Calculated properties

- the gas-phase ion-pair formation e⁻ + COI2 → CI2⁺ + O⁻ + e⁻: PBE0-D3(BJ)//ωB97X-D3(BJ) (remark: not checked against measurements) thermochemical threshold energy at 0 K 14.04 eV
- reaction SnF(NH<sub>2</sub>)<sub>3</sub>(g) + e⁻ → Sn(NH<sub>2</sub>)<sub>3</sub>⁻(g) + F(g): PBE0-D3(BJ)//ωB97X-D3(BJ) (remark: not checked against measurements) thermochemical threshold energy at 0 K 2.97 eV
- reaction ZrCl<sub>2</sub>(OH)(g) + e⁻ → ZrCl<sub>2</sub>⁺(g) + OH(g) + 2e⁻: ωB97M-V//ωB97X-D3(BJ) (remark: not checked against measurements) thermochemical threshold energy at 0 K 12.90 eV
- gas-phase dissociative electron attachment e⁻ + Zn(SMe) → Zn + SMe⁻: ωB97M-V//ωB97X-D3(BJ) (remark: not checked against measurements) thermochemical threshold energy at 0 K -0.89 eV